Computed values

At the r²SCAN level, a (100) thin film of BiPd$_2$Ca$_2$ (~8 Å thick, indexed on the ordered crystal's axes) shows a theoretical electronic band gap of 0.00 eV. At the r²SCAN level, GaTi$_4$C$_2$As (P$\bar{6}$m2) shows an atomic volume of 13.5 A^3/atom.